DFT results

Formula	Symmetry	Case	Method	Remark	Result
In2O	Pn-3m	-	r²SCAN	-	DOS within ~0.2 eV of EF 0.442 states/eV per atom
SnSi3C2Ge2	No. 25	-	r²SCAN	-	atomic volume 16.6 Å³/atom
ordered W0.5Mo0.5Se3	No. 123	-	PBE	-	formation energy 0.17 eV/atom
ordered MoS1.5Se0.5	No. 156	-	HSE06@PBE	-	computed Eg (direct) 1.870 eV
lead zirconium titanium oxide (Pb3ZrTi2O9)	No. 6	-	PBEsol	-	atomic volume 13.2 Å³/atom
low quartz (silicon dioxide)	-	under biaxial strain of +1% in the (0001) plane	BKS (force field)	-	elastic strain energy 0.733 meV atom⁻¹; mean in-plane stress σ∥ (positive = tensile) 0.907 GPa
Co-Ag-Al compound CoAgAl2	No. 123	-	WC	-	magnetization M 0.13 μB per atom
CuPt-ordered Ga0.5Al0.5As	-	uniaxial strain ε = +3% along [0001]	CHGNet 0.3.0 (machine-learned potential)	without LO-TO splitting	ω_max(Γ) 214 cm-1